Compound; Case; Method; Remark; Result
polar orthorhombic (Pca21) Hf0.5Zr0.5O2 with Mg on 3.12% of the cation sites and compensating vacancies on 1.56% of the O sites; (001) film at 0% biaxial strain, one quasi-random Zr16Hf15MgO63 cell, single domain, axis 1 the long one and 3 along the polarization as counted from fluorite; LDA; not checked against measurements; "elastic constant C11 395 GPa; elastic constant C22 394 GPa; elastic constant C33 388 GPa; elastic constant C23 135 GPa; elastic constant C13 129 GPa; elastic constant C12 162 GPa"
polar orthorhombic (Pca21) ZrO2 with Ba on 3.12% of the cation sites and compensating vacancies on 1.56% of the O sites; (111) film at -1% biaxial strain, one quasi-random Zr31BaO63 cell, single domain, axis 1 the long one and 3 along the polarization as counted from fluorite; r2SCAN+rVV10; not checked against measurements; "elastic constant C11 381 GPa; elastic constant C22 353 GPa; elastic constant C33 348 GPa; elastic constant C23 116 GPa; elastic constant C13 115 GPa; elastic constant C12 148 GPa"
Sr-doped polar orthorhombic ZrO2 (Pca2₁) with Sr on 3.12% of cation sites and charge-compensating vacancies on 1.56% of O sites; ε_biax = +1%, (001) film, one Zr31SrO63 SQS, monodomain, axes: 1 long, 3 along P (P = 0 in fluorite); r2SCAN+rVV10; not checked against measurements; "elastic constant C11 311 GPa; elastic constant C22 354 GPa; elastic constant C33 344 GPa; elastic constant C23 110 GPa; elastic constant C13 92 GPa; elastic constant C12 110 GPa"
wurtzite GaN doped with 50% Sc on the cation sites, with the dopants aligned in continuous columns along the c axis; monodomain state, Ga24Sc24N48 cell at its equilibrium lattice parameters; LDA; not checked against measurements; "elastic constant C11 272 GPa; elastic constant C12 158 GPa; elastic constant C13 137 GPa; elastic constant C33 170 GPa; elastic constant C44 78 GPa"